At the PBEsol level, the V-Cr compound V$_7$Cr (I4/mmm) shows a N(E) within ~0.2 eV of E$_F$ of 1.557 states/eV per atom.

According to HSE06, the Ta-Rh-Fe compound Ta$_4$RhFe$_3$ (P4/mmm) (+2.25% shear strain between [100] and [001]) has a N(E) within ~0.2 eV of E$_F$ of 0.624 states/eV per atom, a DOS spin polarization near E$_F$ of 37.50 % and a maximum site-projected spin moment of 2.695 Bohr magnetons.

At the PBEsol level, CuCo5 (Cmmm) (+2.25% biaxial strain in the (100) plane) shows a N(E) within ~0.2 eV of E$_F$ of 1.093 states/eV per atom, a DOS spin polarization near E$_F$ of -69.06 %, a maximum site-projected spin moment of 1.699 Bohr magnetons, a strain-induced change in total energy of 8.265 meV per atom and an average in-plane normal stress (+ tensile, − compressive) of 5.024 GPa.

At the r2SCAN level, Mg2Hf2Zr (I4/mmm) shows a N(E) within ~0.2 eV of E$_F$ of 0.668 states/eV per atom.

According to optB88-vdW, RuCo2NiIrAl5 (Amm2) has a N(E) within ~0.2 eV of E$_F$ of 0.398 states/eV per atom and a maximum site-projected spin moment of 0.004 Bohr magnetons.

According to HSEsol, the tantalum selenide TaSe$_2$ (R-3m) (+2.4% uniaxial strain along [1-100]) has a N(E) within ~0.2 eV of E$_F$ of 0.454 states/eV per atom and a mean Fermi speed of 6.153 10⁵ m/s.

At the rMS-RPBEl level, Al$_2$InPtSb$_2$Sr$_3$ (Amm2) shows a N(E) within ~0.2 eV of E$_F$ of 0.309 states/eV per atom.

According to r2SCAN, the Mo-Co-Pt compound MoCo$_2$Pt (I4/mmm) has a N(E) within ~0.2 eV of E$_F$ of 0.882 states/eV per atom, a mean Fermi speed of 3.449 10⁵ m/s, a DOS spin polarization near E$_F$ of -20.01 % and a maximum site-projected spin moment of 1.122 Bohr magnetons.

At the r2SCAN level, Pd3Se4 (C2/m) shows a N(E) within ~0.2 eV of E$_F$ of 0.446 states/eV per atom.

At the PBEsol level, the cobalt nitride Co$_2$N (P-31m) shows a N(E) within ~0.2 eV of E$_F$ of 0.973 states/eV per atom and a ΔE relative to Pnnm of 16.40 meV per atom.

According to LDA, double perovskite Ba$_2$CuO$_6$Os has a N(E) within ~0.2 eV of E$_F$ of 0.828 states/eV per atom, a DOS spin polarization near E$_F$ of 23.88 % and a maximum site-projected spin moment of 0.405 Bohr magnetons.

At the r2SCAN+D3(BJ) level, 1T-PtSe$_2$ (P-3m1) (+2.25% biaxial strain in the (0001) plane) shows a N(E) within ~0.2 eV of E$_F$ of 0.228 states/eV per atom, a mean Fermi speed of 3.994 10⁵ m/s, a strain-induced change in total energy of 11.16 meV per atom and an average in-plane normal stress (+ tensile, − compressive) of 3.870 GPa.

According to BEEF-vdW, Sc3Cd2In (P4/mmm) has a N(E) within ~0.2 eV of E$_F$ of 1.058 states/eV per atom, a VRH shear modulus G of 27.95 GPa, an isotropic Young's modulus in the Voigt–Reuss–Hill (VRH) scheme of 73.19 GPa, a C11 of 77.27 GPa, a C12 of 56.55 GPa and a C13 of 58.61 GPa.

According to LDA, W (Fm-3m) has a N(E) within ~0.2 eV of E$_F$ of 1.218 states/eV per atom and a mean Fermi speed of 5.188 10⁵ m/s.

At the PBEsol level, Ta4VMn5 (P4/mmm) (+2% biaxial strain in the (001) plane, other dimensions held) shows a N(E) within ~0.2 eV of E$_F$ of 0.336 states/eV per atom, a strain-induced change in total energy of 20.22 meV per atom and an average in-plane normal stress (+ tensile, − compressive) of 11.53 GPa.

According to LDA, the magnesium rhodium cobalt carbide MgRhCo$_2$C (P4/mmm) (+2.25% biaxial strain in the (001) plane, other dimensions held) (remark: doubtful: the smearing may have much effect on the result) has a N(E) within ~0.2 eV of E$_F$ of 0.907 states/eV per atom, a DOS spin polarization near E$_F$ of -34.15 %, a maximum site-projected spin moment of 0.384 Bohr magnetons, a magnetocrystalline anisotropy energy (positive for an easy axis) of -0.019 meV per atom, a K$_u$ of -0.252 MJ/m³ and an orbital magnetic moment of the most magnetic element of 0.005 Bohr magnetons.

According to PBEsol, the titanium tungsten ruthenium silicide TiWRu$_2$Si$_4$ (P2/m) has a N(E) within ~0.2 eV of E$_F$ of 0.524 states/eV per atom.

According to SCAN+rVV10, the Mo-Ag compound Mo$_3$Ag (Pm-3n) has a N(E) within ~0.2 eV of E$_F$ of 0.733 states/eV per atom.

According to optB86b-vdW, the Mo-Ag compound Mo$_5$Ag$_3$ (Cmm2) has a N(E) within ~0.2 eV of E$_F$ of 0.730 states/eV per atom.

At the SCAN level, the Cu-Zn-Ga compound Cu$_6$ZnGa (P-6m2) shows a N(E) within ~0.2 eV of E$_F$ of 0.305 states/eV per atom.

According to r2SCAN, the Au-Pd-Sn-Bi compound AuPd$_2$SnBi (P3m1) has a N(E) within ~0.2 eV of E$_F$ of 0.451 states/eV per atom.

At the WC level, the Zr-Rh-Ga compound ZrRhGa (P-62m) shows a N(E) within ~0.2 eV of E$_F$ of 0.622 states/eV per atom.

At the r2SCAN level, the titanium chromium nitride Ti$_2$CrN (P6$_3$/mmc) shows a N(E) within ~0.2 eV of E$_F$ of 0.629 states/eV per atom, a DOS spin polarization near E$_F$ of 30.96 % and a maximum site-projected spin moment of 2.967 Bohr magnetons.

According to AM05, La$_3$Sb$_2$Te (P-3m1) has a N(E) within ~0.2 eV of E$_F$ of 0.370 states/eV per atom.